Formula & Space group & Case & Theory & Remark & Result \\
\hline
Ti8ON4 & P-4m2 & - & DFT-r2SCAN & - & highest mode slope 3.2 cm-1/GPa; highest mode Gruneisen parameter 1.04; least Gruneisen parameter of modes from 50 cm-1 0.68; bulk modulus 211 GPa \\
La2Mo2O9 & P1 & - & DFT-r2SCAN & signs depend on the cell's orientation & piezoelectric stress coefficient (e11) -0.01 C/m²; piezoelectric stress coefficient (e12) 0.25 C/m²; piezoelectric stress coefficient (e13) -0.51 C/m²; piezoelectric stress coefficient (e14) 0.08 C/m²; piezoelectric stress coefficient (e15) -0.02 C/m²; piezoelectric stress coefficient (e16) 0.46 C/m² \\
Pd$_{2}$CuZn$_{3}$ & P4/mmm & - & DFT-r2SCAN & - & superconducting temperature at other mu star (0.10) 0.00 K; superconducting temperature at other mu star (0.16) 0.00 K \\
Au$_{3}$NbTe$_{4}$ & P$\bar{4}$3m & hole carriers & HSE06 + SOC & - & highest power factor over relaxation time (300 K) 7.4 ×10¹⁰ W/(m K² s); highest power factor over relaxation time (600 K) 24 ×10¹⁰ W/(m K² s); highest power factor over relaxation time (900 K) 42 ×10¹⁰ W/(m K² s) \\